Computed values

Calculations on the recoil ejection of I from the surface of Si(111), with one H on each top Si atom, then modified (H replaced by I: 2.6 per nm²) (kick along the outward normal to the I atom, which has 1 I-Si bond to the surface and is outermost, 1.15 nm² cell at 0 K, one trajectory after a recoil of 4.287 eV) with r2SCAN molecular dynamics yield a pull-back force on I at 20.59 fs of 1.98 eV/Å, a pull-back force on I at 44.79 fs of 2.02 eV/Å, a pull-back force on I at 73.39 fs of 1.78 eV/Å, a pull-back force on I at 108.59 fs of 1.23 eV/Å and a pull-back force on I at 159.19 fs of 0.32 eV/Å.

With r2SCAN+rVV10 on rescaled rev-vdW-DF2 geometries, we obtain for N diffusion toward the surface at the Si-terminated (021) face of C49-phase TiSi2 (axes a < c < b, the most weakly bound atom of an adsorbed layer of 4.9 N atoms/nm² (4 per cell), with the others left on the surface, from its most stable site 2.37 to 4.73 Å deep to that up to 2.37 Å deep) (remark: not checked against measurements; the real surface would probably be partly covered by its own adatoms; a lower minimum on the inner side makes the barrier from there higher) an overall energy barrier without zero-point correction of 1.57 eV.

With r²SCAN, we obtain for a Ge vacancy near the HfO2/Ge(001) interface (site coordinated to 4 Ge in the Ge layer, 4.7 Å below its upper (001) interface with HfO2 (interface 1)) (remark: one site in one model; one charge is only metastable; not converged with the cell's size; the same calculation in HSE06 missed its lab check) an Et − Ev (0/-1), Ge of -0.09 eV, an Et − Ev (-2/-3), Ge of 0.57 eV and an Et − Ev (-3/-4), Ge of 0.85 eV.

With ωB97X-D3(BJ), we obtain for the reactant complex of the gas-phase protolysis Cu(P(CH3)3)(acac) + N2H4 → Cu(P(CH3)3)(NH2NH) + Hacac (singlet; Hacac: acetylacetone (enol), acac: acetylacetonate) an entropy relative to the separated reactants at 298 K and 1 bar of -148.5 J/(mol K) and a Hirshfeld partial charge summed over the first reactant's atoms of -0.09 e.

With HSE06-D3(BJ)//r2SCAN+rVV10 with a ωB97M-V cluster correction, we obtain for the etch step (*Si)Ge(OH)3 + H2O(g) → *SiH + Ge(OH)4(g) (H2O breaking the last Ge-Si back bond; once the site has reacted with 2 H2O) on Si0.5Ge0.5(100)-(2×1), with one H on each dimer atom (at the Ge that starts bonded to O at 1.78, O at 1.79, O at 1.80 and Si at 2.39 Å, whose 2.39 Å bond breaks, 1.22 nm² cell) (remark: r2SCAN+rVV10 missed its lab check on barriers; a lower path may exist; one random arrangement of the alloy) a reaction barrier measured from the adsorbed initial state of 2.12 eV and a barrier height relative to the separated reactants of 1.69 eV.

With r²SCAN, we obtain for interstitial C paired with Ru substituting for Cu in Al2Cu (I4/mcm, No. 140) (θ-phase, 96 lattice sites per supercell, pair distance 3.92 Å, sharing 1 host neighbour, C sitting next to 4 Al atoms) a minimum C-Al distance of 1.95 Å.

With HSE06 on r2SCAN+rVV10 geometries, we obtain for layered hexagonal (held flat) GaN with Sr on 12.5% of the cation sites and Hf on 12.5% of the cation sites (stress-free, one quasi-random Ga36Sr6Hf6N48 cell) (remark: not checked against measurements) a valence-band-edge shift from the wurtzite phase, referenced to the anions of -0.16 eV and a ΔCBM vs. wurtzite, anion alignment of -0.07 eV.

Calculations on [Mo(H2O)6]³⁺ + C2H3O2⁻ ⇌ [Mo(C2H3O2)(H2O)5]²⁺ + H2O in water (ligand, in any protonation state: acetate) with ωB97M-V/SMD//B3LYP-D4 with 12 explicit outer waters (remark: this method missed its lab check; the method's mean absolute error on like measurements is 2.5 log units) yield a log K for binding at 25 °C of 6.6 and a standard Gibbs free energy of reaction at 25 °C of -37.8 kJ/mol.

Calculations on an O atom (bonded to 4 In; 3.76 Å from the defect) at an O vacancy holding two H (charge +2; as one H on metal and a hydroxyl; the missing O was bonded to 1 In and 3 Zn; nearest metals Zn at 1.7 Å, In at 1.9 Å, Zn at 2.2 Å, Zn at 2.7 Å and In at 3.3 Å) in a-InZnO (In:Zn = 1:2) with HSE06 on r2SCAN geometries (remark: such values missed their lab check; a learned potential made the glass) yield a ¹⁷O quadrupolar coupling constant C_Q of 1.96 MHz.

Calculations on the gas-phase silylation reaction Zr(N(CH3)2)4 + Si2H6 → Zr(N(CH3)2)3(SiH3) + SiH3N(CH3)2 with PBE0-D3(BJ)//ωB97X-D3(BJ) (remark: not checked against measurements) yield a ΔH‡ (298 K, singlet path, vs. separated reactants) of 36.0 kJ/mol.

With ωB97M-V/SMD//B3LYP-D4, we obtain for Ti–N bond breaking by OH⁻(aq) in the TiF3-NH2 cluster model of an oxidized Ti nitride surface (with 3 extra water molecules treated explicitly, 1 mol L⁻¹ etchant, via hydrolysis) (remark: this method missed its lab check; the change with temperature is unreliable; the metal has fewer neighbors than in many solids, so may react far more easily than its film; the metal may hold too few waters; ωB97M-V's barriers on metals are below measured ones) a Gibbs energy of activation at 80 °C taken as the largest increase from the reactants or any preceding minimum of 29.6 kJ/mol and a base-10 logarithm of the per-bond Eyring rate in s⁻¹ at 80 °C and an etchant concentration of 1 mol L⁻¹ of 8.5.

Calculations on the etch step *NbO + *F → NbOF(g) (the Nb is an adatom, and takes F from the terrace) on Nb(110) whose terrace holds 0.8 F atoms per nm² (surface unit cell of 1.23 nm²) with r2SCAN+rVV10 (remark: not checked against measurements) yield an energy change of the surface reaction up to the adsorbed products, without desorption of -0.15 eV.

With HSE, we obtain for interstitial Li complexed with a substitutional Al dopant (Li_i–Al_Ge) in Ge (at the measured lattice, charge 0, C3v symmetry, local vibrational mode: the 2nd highest of 4, 2-fold degenerate) a harmonic mode frequency ω (64-site supercell, Brillouin zone sampled at one point) of 368 1/cm.

With HSE06-D3(BJ)//r2SCAN+rVV10, we obtain for the reaction Al* + 3 F* + 2 CH3CN(g) → AlF3(CH3CN)2(g) at the added Al atom (originally bonded to 5 F) on α-AlF3(01-12) with one extra AlF3 formula unit (surface unit cell of 1.92 nm²) (remark: not checked against measurements) a net reaction energy per atom removed of 1.35 eV.

Calculations on the gas-phase ligand exchange Ir(acac)(cod) + BCl3 → Ir(cod)Cl + BCl2OC(CH3)(CHC(CH3)(O)) (acac: acetylacetonate, cod: 1,5-cyclooctadiene) with transition-state theory with Eckart tunneling on PW6B95-D3(BJ)//ωB97X-D3(BJ) (remark: not checked against measurements; overstated, as the saddle lies below the reactants) yield a log10 of the high-pressure-limit rate constant (cm³ molecule⁻¹ s⁻¹) at 100 °C of -15.9, a log10 of the high-pressure-limit rate constant (cm³ molecule⁻¹ s⁻¹) at 200 °C of -15.8, a log10 of the high-pressure-limit rate constant (cm³ molecule⁻¹ s⁻¹) at 300 °C of -15.7 and a log10 of the high-pressure-limit rate constant (cm³ molecule⁻¹ s⁻¹) at 400 °C of -15.6.

With r2SCAN+rVV10, we obtain for the etch step (*N)2(*NH)SiF + COF2(g) → (*N)2SiF2 + *NH(COF) (COF2 breaking the Si-N back bond (to *NH)) on β-Si3N4(0001) surface with 6.0 F atoms and 6.0 NH groups per nm² (1.50 nm² supercell) (remark: not checked against measurements) an E_ads of the reactant (negative if bound) of -0.38 eV, an energy of reaction (infinitely separated reactants to product) of 1.54 eV and a reaction energy from separated reactants to product at the most favorable site found of 0.61 eV.